Q: What does CCSD(T)//PBE0-D3(BJ) give for the gas-phase reaction TiCp(OMe)3 + HF → TiCpF(OMe)2 + MeOH (remark: not checked against measurements; the reactants first form a complex; the barrier from the reactants' complex may be much higher)?
A: The single-step enthalpy of the transition state relative to separated reactants at 298 K is -13.4 kJ mol⁻¹.

Task: estimate the PW6B95-D3(BJ)//ωB97X-D3(BJ) result for the gas-phase reaction MoO2Br2 + SiH(OSiH3)3 → Mo(OSi(OSiH3)3)(OH)Br2 (second reactant: a molecular model of a hydride; surface modeled: silica) (remark: not checked against measurements).
Answer: ΔH‡(298 K) relative to separated reactants on the singlet surface 164.2 kJ mol⁻¹

Task: estimate the ωB97M-V//PBE0-D3(BJ) result for the gas-phase reaction BH2(NHtBu) → BH + tBuNH2 (remark: not checked against measurements; the saddle lies below the separated products; the program warned about an electronic state).
Answer: enthalpy of activation at 298 K (one step) 433.3 kJ mol⁻¹, Δ‡G (one step, 298 K, 1 bar) 431 kJ mol⁻¹, Δ‡G (one step, 500 K, 1 bar) 429 kJ mol⁻¹ and Δ‡G (one step, 700 K, 1 bar) 427 kJ mol⁻¹

Task: estimate the PBE0-D3(BJ)//ωB97X-D3(BJ) result for the ligand-exchange pathway from SiBr4 + SiH2Cl2 to SiBr3Cl + SiH2BrCl in the gas phase (remark: not checked against measurements).
Answer: ΔH‡(298 K) relative to separated reactants on the singlet surface 168.7 kJ mol⁻¹

Task: estimate the PBE0-D3(BJ) result for the gas-phase reaction GaH3 + H2O → GaH2(OH) + H2 (remark: not checked against measurements; the barrier from the reactants' complex may be much higher).
Answer: single-step enthalpy of the transition state relative to separated reactants at 298 K 36.2 kJ mol⁻¹ and ΔS‡ (298 K, 1 bar), one step, relative to separated reactants -129 J/(mol K)

Q: What does PBE0-D3(BJ) give for the gas-phase reaction SiPh(OMe)3 + H2O → Si(OH)(OMe)3 + C6H6 (remark: not checked against measurements; the barrier from the reactants' complex may be much higher)?
A: The single-step enthalpy of the transition state relative to separated reactants at 298 K is 138.8 kJ mol⁻¹ and the ΔS‡ (298 K, 1 bar), one step, relative to separated reactants is -176 J/(mol K).

Task: estimate the RPBE//PBE0-D3(BJ) result for the gas-phase reaction AlH2(CH3) → Al(CH3) + H2 (remark: the same calculation in ωB97M-V missed its lab check on main-group barriers).
Answer: activation enthalpy at 298 K (one step) 246.1 kJ mol⁻¹

Task: estimate the PW6B95-D3(BJ)//ωB97X-D3(BJ) result for the ligand-exchange pathway from ZrCl4 + Si2H6 to ZrHCl3 + SiH3SiH2Cl in the gas phase (remark: not checked against measurements; the saddle lies below the separated products).
Answer: ΔH‡(298 K) relative to separated reactants on the singlet surface 98.7 kJ mol⁻¹